Calculated properties

| compound | symmetry | case | theory | remark | result |
|---|---|---|---|---|---|
| IrO4Sr2 | I4/mmm, #139 | - | hybrid DFT (HSE06) | - | formation energy from the elements -1.97 eV atom⁻¹ |
| CoIn5La | P4/mmm, #123 | - | DFT-PBEsol | - | volume 22.7 Å³/atom |
| Al4CoIr2 | C2/m, #12 | - | PBEsol+DMFT | - | largest long-lived d-shell local moment in the paramagnetic state 0.388 μ_B; maximum short-time (τ = 0) d-shell moment 1.389 μ_B; mass enhancement factor 1.321 |
| BCu2Pd6 | Fm-3m, #225 | fixed Pd6Ag2B cell | mBEEF | - | N(E) within ~0.2 eV of EF 0.482 states/eV per atom |
| ClOSc | Pmmn, #59 | - | MVS | doubtful | CBM effective mass 1.78 m_0 |
| In4AsSb3 | I-42m | - | PET-OMAD-S (machine-learned potential) | - | formation energy from the elements -0.10 eV atom⁻¹ |
| AuCu4 | I4/mmm, #139 | - | PET-MAD-S 1.6 (machine-learned potential) | - | lowest optical-branch frequency at the BZ center (negative for an imaginary mode) 74.64 1/cm |
| C3Cr4O | Cmmm, #65 | - | DFT-PBEsol | - | N(E) within ~0.2 eV of EF 0.952 states/eV per atom; spin polarisation near the Fermi level 59.63 %; VRH shear modulus G 109.6 GPa; VRH Young's modulus 292.0 GPa; largest atomic spin magnetic moment 1.368 μ_B; νH 0.332 |
| Y3Lu3Ta2O14 | C2 | +2.4% shear strain between [010] and [001] | DFT (r2SCAN) | - | average nearest-neighbor distance ⟨dNN⟩ 2.084 angstrom; shortest bond length from O to its first coordination sphere 1.922 angstrom; longest O bond length in the first coordination shell 2.390 angstrom |
| TiNi4Cu | F-43m | at 10 GPa | DFT (r2SCAN) | - | reflectance at 589 nm 63.99 %; refractive index at 589 nm 2.695; absorption index k at 589 nm 4.036; refractive index at 193 nm 0.857; absorption index k at 193 nm 2.122 |
| InN2Zr | P4/mmm, #123 | fixed YZrN2 cell | r2SCAN+rVV10 | - | N(E) within ~0.2 eV of EF 0.287 states/eV per atom; average Fermi velocity 7.861 10⁵ m/s |
| Ge4HfPt4Zr2 | Immm, #71 | - | hybrid DFT (HSE06) | - | volume 17.0 Å³/atom |
| ZnAl2O4 | P-42m | on the lattice of CdAl2O4 | QSGW | - | calculated Eg (direct) 6.477 eV |
| Fe6MnPt | Pmm2, #25 | - | DFT (r2SCAN) | - | N(E) within ~0.2 eV of EF 0.620 states/eV per atom; spin polarisation near the Fermi level -56.23 %; largest atomic spin magnetic moment 3.495 μ_B |
| Co7Li4O16 | P2_1, #4 | - | DFT (r2SCAN) | doubtful: two programs disagree under PBEsol | total magnetic moment per atom 0.41 μB per atom |
| AgCuS3Sc2Te | Cm, #8 | - | DFT-PBEsol | doubtful | CBM effective mass 0.87 m_0 |
| wolframite NiO4W | - | +1% (010) biaxial strain | DFT-PBEsol | - | total magnetic moment per atom 0.33 μB per atom |
| MgCd2Zn4Te7 | R3m | -0.75% biaxial strain in the (0001) plane | DFT-PBEsol | - | volume 30.1 Å³/atom |
| Hf3CN2 | C2/m | C2/m order with 50% unlike pairs | TPSS | - | calculated Eg 0.00 eV |
| C2Cr3 | P4/mbm, #127 | +1.5% equibiaxial strain in (110), other strain components zero | rSCAN | - | N(E) within ~0.2 eV of EF 0.923 states/eV per atom |
| Ti2W3 | R-3m | - | RPA@r2SCAN | - | formation energy from the elements -0.01 eV atom⁻¹ |
| Na2ScBiSe2S2 | P2/m | - | DFT (r2SCAN) | - | formation energy from the elements -1.38 eV atom⁻¹ |
| S7Sn3TeZr | Pm, #6 | - | rev-vdW-DF2 | - | calculated Eg 0.00 eV |
| B4InPSb4 | I-4, #82 | - | DFT-PBEsol | - | reciprocal of the direction-averaged inverse hole effective mass 0.236 m_0; VRH shear modulus G 68.27 GPa; VRH Young's modulus 165.1 GPa; elastic constant C11 171.9 GPa; elastic constant C12 52.32 GPa |